Sn2Ba [Fd-3m, #227]; r²SCAN; CIELAB lightness 81; CIELAB red-green coordinate a* 5; CIELAB yellow-blue coordinate b* 8; CIELAB chroma C* 9
Y5Si2B8 [P4/mbm, #127]; r²SCAN; unscreened Drude plasma frequency ħω_p 2.65 eV; lowest unscreened intraband plasma energy over electric-field directions 2.34 eV; energy of the lowest plasmon mode 17.17 eV; solar absorptance of an opaque sample 53 %; daylight transmittance of a 10 nm film 33 %; width of the hyperbolic region 0.00 eV
MnSr4F10 [I4/m, #87]; HSE06; largest sphere-integrated Mn moment magnitude 4.49 μ_B
C12H16Br2N2Na2O7S2 [C2, #5]; r²SCAN+rVV10; mean atoms-in-molecules (AIM) basin volume for Br 33.2 Å³
Ni2LiSi [Fm-3m, #225]; r²SCAN; elastic shear modulus 68.9 GPa; E-modulus 182 GPa; Poisson's ratio (μ) 0.32; density ρ 6.13 g/cm^3; hydrostatic bulk modulus 166 GPa; universal elastic anisotropy (AU) 3.4
In9Cu2Sr3 [Immm, #71]; r²SCAN; zz component of the Cu electric-field-gradient tensor in its principal axis system -0.98 ×10²¹ V/m²; η of the EFG at Cu 0.32; abs(CQ) for Cu 5.24 MHz; highest Cu NQR frequency 2.66 MHz
RhAl2Br8 [C2/m, #12]; HSE06; calculated band gap Eg 2.4 eV
C19H17N3 [P-1, #2]; r²SCAN+rVV10; formation energy 0.0 eV per atom